Crystal	Space group	Case	Method	Work function [eV]
FeZr3N(011) surface	Cmcm, #63	-	r2SCAN	3.66
Ru7Ti6Mg(10-11) surface	R-3, #148	-	r2SCAN	3.81
Cu15O16(001) surface	P-1, #2	-	r2SCAN+U+rVV10	6.57
TaPaC2(011) surface	Pnma, #62	-	r2SCAN	2.56
AlRu6Ti3Ge2(100) surface	Immm, #71	-	r2SCAN	4.40
Mo3Zn	Pm-3n	(100) surface	r2SCAN	4.24
TiGe2(131) surface	Cmcm, #63	-	PBEsol	4.45
MoAlSi	I4mm	(110) surface	r2SCAN	4.13
TiSbTe(011) surface	Immm, #71	-	r2SCAN	4.89
Ga5Os2Si(110) surface	C2/m, #12	-	r2SCAN	4.43
MoB2	P63/mmc	(10-11) surface	r2SCAN	4.48
Y2Zn	Pnma	(112) surface	r2SCAN	3.35